Crystal	System	Functional	Remark	Result
clean (110) surface of tungsten	bis(ethylbenzene)molybdenum adsorbed on a full inhibitor layer of acetylacetone (enol) (bound by Hacac → C5H7O2* + ½ H2; 2.7 per nm²), 1.48 nm² of surface per supercell	transition-state theory on optB88-vdW//r²SCAN+rVV10	not checked against measurements; with estimated vibrations	Arrhenius E_des for intact molecular desorption at 250 °C 0.83 eV; log10 of the molecular desorption rate constant in s⁻¹ at 150 °C 8.6; log10 of the molecular desorption rate constant in s⁻¹ at 250 °C 10.5; log10 of the molecular desorption rate constant in s⁻¹ at 350 °C 11.7
amorphous HfO2 with 6.7 OH/nm²	(cyclopentadienyl)tris(dimethylamido)hafnium adsorbed on a full inhibitor layer of 2,2,6,6-tetramethyl-3,5-heptanedione (enol) (bound by Hthd + OH* → C11H19O2* + H2O; 1.7 per nm²), 1.19 nm² of surface per supercell	transition-state theory on HSE06-D3(BJ)//r²SCAN+rVV10	not checked against measurements; one patch of a glass that a learned potential made; with estimated vibrations	Arrhenius E_des for intact molecular desorption at 250 °C 0.67 eV; log10 of the molecular desorption rate constant in s⁻¹ at 150 °C 11.1; log10 of the molecular desorption rate constant in s⁻¹ at 250 °C 12.6
amorphous SiO2 with 4.1 OH/nm²	(tert-butyl)phosphine adsorbed, 1.45 nm² of surface per supercell	transition-state theory on rev-vdW-DF2//r²SCAN+rVV10	not checked against measurements; one patch of a glass that a learned potential made; the slab has a lower form	Arrhenius E_des for intact molecular desorption at 250 °C 0.69 eV; log10 of the molecular desorption rate constant in s⁻¹ at 150 °C 8.5; log10 of the molecular desorption rate constant in s⁻¹ at 250 °C 10.0; log10 of the molecular desorption rate constant in s⁻¹ at 350 °C 11.1; log10 of the molecular desorption rate constant in s⁻¹ at 450 °C 11.8
TiN (100), bare	bis(ethylcyclopentadienyl)ruthenium adsorbed on a full inhibitor layer of dichlorodimethylsilane (bound by SiMe2Cl2 → SiC2H6Cl* + Cl*; 1.7 per nm²), 1.78 nm² of surface per supercell	transition-state theory on r²SCAN+rVV10	not checked against measurements; with estimated vibrations	Arrhenius E_des for intact molecular desorption at 250 °C 0.90 eV; log₁₀ of the Arrhenius prefactor for desorption of the intact molecule, in s⁻¹, at 250 °C 18.2; log10 of the molecular desorption rate constant in s⁻¹ at 150 °C 7.5; log10 of the molecular desorption rate constant in s⁻¹ at 250 °C 9.6; log10 of the molecular desorption rate constant in s⁻¹ at 350 °C 10.9
Cu native-oxide surrogate, Cu2O(100) with 5.6 bridging OH per square nanometer	isopropoxodimethylaluminium adsorbed, 1.43 nm² of surface per supercell	transition-state theory on HSE06-D3(BJ)//r²SCAN+rVV10	not checked against measurements; includes a rearrangement of the surface	Arrhenius E_des for intact molecular desorption at 250 °C 1.77 eV; log10 of the molecular desorption rate constant in s⁻¹ at 150 °C -1.1; log10 of the molecular desorption rate constant in s⁻¹ at 250 °C 3.0; log10 of the molecular desorption rate constant in s⁻¹ at 350 °C 5.7; log10 of the molecular desorption rate constant in s⁻¹ at 450 °C 7.6
hydroxylated m-ZrO2(-111) with 4.5 bridging OH/nm²	HfCl4 adsorbed on a full inhibitor layer of butanal (bound by butanal + H* → C4H9O*; 3.0 per nm²), 1.33 nm² of surface per supercell	transition-state theory on r²SCAN+rVV10	not checked against measurements; with estimated vibrations	Arrhenius E_des for intact molecular desorption at 250 °C 1.58 eV; log₁₀ of the Arrhenius prefactor for desorption of the intact molecule, in s⁻¹, at 250 °C 18.3; log10 of the molecular desorption rate constant in s⁻¹ at 150 °C -0.5; log10 of the molecular desorption rate constant in s⁻¹ at 250 °C 3.1; log10 of the molecular desorption rate constant in s⁻¹ at 350 °C 5.5
clean (0001) surface of ruthenium	tetrakis(ethylmethylamido)hafnium adsorbed on a full inhibitor layer of (dimethylamino)trimethylsilane (bound by SiMe3(NMe2) → SiC5H14N* + ½ H2; 1.9 per nm²), less one molecule per cell,, 1.57 nm² of surface per supercell	transition-state theory on r²SCAN+rVV10	not checked against measurements; the inhibitors move aside, over an unknown barrier; with estimated vibrations	Arrhenius E_des for intact molecular desorption at 250 °C 2.94 eV; log₁₀ of the Arrhenius prefactor for desorption of the intact molecule, in s⁻¹, at 250 °C 23.8; log10 of the molecular desorption rate constant in s⁻¹ at 150 °C -11.2; log10 of the molecular desorption rate constant in s⁻¹ at 250 °C -4.5; log10 of the molecular desorption rate constant in s⁻¹ at 350 °C 0.0
amorphous Si3N4, surface groups: 4.3 NH2/nm² + 4.3 NH/nm²	CF3COOH adsorbed, 1.16 nm² of surface per supercell	transition-state theory on rev-vdW-DF2//r²SCAN+rVV10	not checked against measurements; one patch of a glass that a learned potential made; the slab has a lower form	Arrhenius E_des for intact molecular desorption at 250 °C 0.79 eV; log10 of the molecular desorption rate constant in s⁻¹ at 150 °C 8.0; log10 of the molecular desorption rate constant in s⁻¹ at 250 °C 9.8; log10 of the molecular desorption rate constant in s⁻¹ at 350 °C 11.0; log10 of the molecular desorption rate constant in s⁻¹ at 450 °C 11.9
clean a-Al2O3 surface	MoCl5 adsorbed, 1.11 nm² of surface per supercell	transition-state theory on rev-vdW-DF2//r²SCAN+rVV10	this method missed its lab check on desorption; one patch of a glass that a learned potential made; the adsorbed molecule has a nearly broken bond	Arrhenius E_des for intact molecular desorption at 250 °C 2.40 eV; log10 of the molecular desorption rate constant in s⁻¹ at 150 °C -10.6; log10 of the molecular desorption rate constant in s⁻¹ at 250 °C -5.1; log10 of the molecular desorption rate constant in s⁻¹ at 350 °C -1.4; log10 of the molecular desorption rate constant in s⁻¹ at 450 °C 1.2
amorphous Ta2O5 with 4.7 OH/nm²	(ethylcyclopentadienyl)(pyrrolyl)ruthenium adsorbed, 1.27 nm² of surface per supercell	transition-state theory on ωB97M-V//r²SCAN+rVV10	not checked against measurements; one patch of a glass that a learned potential made; the slab has a lower form	Arrhenius E_des for intact molecular desorption at 250 °C 1.97 eV; log10 of the molecular desorption rate constant in s⁻¹ at 150 °C -4.7; log10 of the molecular desorption rate constant in s⁻¹ at 250 °C -0.2; log10 of the molecular desorption rate constant in s⁻¹ at 350 °C 2.8; log10 of the molecular desorption rate constant in s⁻¹ at 450 °C 5.0
AlN(0001), with NH2 on three in four of the top Al atoms and NH3 on the rest	bis(ethylbenzene)molybdenum adsorbed, 1.00 nm² cell	transition-state theory on r²SCAN+rVV10	not checked against measurements; a structure isn't fully relaxed; the polar slab has an unscreened field	Arrhenius E_des for intact molecular desorption at 250 °C 0.80 eV; log₁₀ of the Arrhenius prefactor for desorption of the intact molecule, in s⁻¹, at 250 °C 17.9; log10 of the molecular desorption rate constant in s⁻¹ at 150 °C 8.3; log10 of the molecular desorption rate constant in s⁻¹ at 250 °C 10.1; log10 of the molecular desorption rate constant in s⁻¹ at 350 °C 11.4; log10 of the molecular desorption rate constant in s⁻¹ at 450 °C 12.2
clean TiSi2(001) with the C54 structure	butanethiol adsorbed, 1.57 nm² of surface per supercell	transition-state theory on rev-vdW-DF2//r²SCAN+rVV10	not checked against measurements; the slab has a lower form	Arrhenius E_des for intact molecular desorption at 250 °C 1.29 eV; log10 of the molecular desorption rate constant in s⁻¹ at 150 °C 2.6; log10 of the molecular desorption rate constant in s⁻¹ at 250 °C 5.5; log10 of the molecular desorption rate constant in s⁻¹ at 350 °C 7.5; log10 of the molecular desorption rate constant in s⁻¹ at 450 °C 8.9
amorphous Si2N2O with 1.7 NH2, 3.4 OH and 3.4 NH per nm²	SiCl4 adsorbed, 1.18 nm² cell	transition-state theory on optB88-vdW//r²SCAN+rVV10	not checked against measurements; one patch of a glass that a learned potential made; the slab has a lower form	Arrhenius E_des for intact molecular desorption at 250 °C 0.44 eV; log10 of the molecular desorption rate constant in s⁻¹ at 150 °C 10.4; log10 of the molecular desorption rate constant in s⁻¹ at 250 °C 11.4; log10 of the molecular desorption rate constant in s⁻¹ at 350 °C 12.1; log10 of the molecular desorption rate constant in s⁻¹ at 450 °C 12.5
clean (110) surface of molybdenum	MoO2Cl2 adsorbed on a full inhibitor layer of CF3COOH (bound by CF3COOH → C2OF3* + O* + ½ H2; 3.9 per nm²), 1.54 nm² of surface per supercell	transition-state theory on optB88-vdW//r²SCAN+rVV10	not checked against measurements; with estimated vibrations	Arrhenius E_des for intact molecular desorption at 400 °C 1.50 eV; log10 of the molecular desorption rate constant in s⁻¹ at 250 °C 3.7; log10 of the molecular desorption rate constant in s⁻¹ at 400 °C 7.0; log10 of the molecular desorption rate constant in s⁻¹ at 550 °C 9.0
clean (111) surface of copper	RuO4 adsorbed on a full inhibitor layer of aniline (bound by aniline → C6H6N* + ½ H2; 5.4 per nm²), 1.48 nm² of surface per supercell	transition-state theory on rev-vdW-DF2//r²SCAN+rVV10	not checked against measurements; with estimated vibrations	Arrhenius E_des for intact molecular desorption at 250 °C 0.43 eV; log10 of the molecular desorption rate constant in s⁻¹ at 150 °C 10.2; log10 of the molecular desorption rate constant in s⁻¹ at 250 °C 11.2; log10 of the molecular desorption rate constant in s⁻¹ at 350 °C 11.9
amorphous TiO2 with 4.1 OH per nm²	(cyclopentadienyl)trimethoxohafnium adsorbed, 1.46 nm² cell	transition-state theory on r²SCAN+rVV10	not checked against measurements; one patch of a glass that a learned potential made	Arrhenius E_des for intact molecular desorption at 250 °C 2.25 eV; log₁₀ of the Arrhenius prefactor for desorption of the intact molecule, in s⁻¹, at 250 °C 23.9; log10 of the molecular desorption rate constant in s⁻¹ at 150 °C -2.9; log10 of the molecular desorption rate constant in s⁻¹ at 250 °C 2.2; log10 of the molecular desorption rate constant in s⁻¹ at 350 °C 5.7; log10 of the molecular desorption rate constant in s⁻¹ at 450 °C 8.2